gas-phase dissociative ionization e⁻ + ScMe → Sc⁺ + CH3 + 2 e⁻ by CCSD(T)//ωB97X-D3(BJ) (remark: not checked against measurements) => thermochemical threshold at 0 K 8.91 eV
product complex for the gas-phase ligand-exchange reaction Nb(CH3O)5 + Al(CH3)3 → Nb(CH3O)4(CH3) + Al(CH3O)(CH3)2, singlet by ωB97X-D3(BJ) => Al–O distance (bond formed in the reaction) 1.82 Å, MBO of the Al–O bond that forms in the reaction 0.63
the reaction Al(CH3)3Cl* + WOCl3* → Al(CH3)2Cl* + WO(CH3)Cl3* on W(110) by harmonic transition-state theory on optB88-vdW//rev-vdW-DF2 (remark: the same calculation in rev-vdW-DF2 missed its lab check on barriers; the barrier may be far too high, as the path may not begin at the reactant's lowest pose; only an estimate, as no saddle converged; further bonds break past the saddle) => log₁₀(k_−1/s⁻¹), reverse step, per site with θ = 1 for each reacting adsorbate, T = 300 °C -4.7
hydrogen interstitial in melt-quenched amorphous InGaZnO4 (3 K/ps), charge +1, as a hydroxyl whose O is bonded to In at 2.19 Å, In at 2.21 Å, In at 2.26 Å, with the next O 1.49 Å from H by r2SCAN (remark: a learned potential made the glass; this method's wavenumbers just missed their lab check) => harmonic O–H stretch wavenumber 2609 cm-1, d_O-H 1.021 Å, net Bader charge of H 0.63 e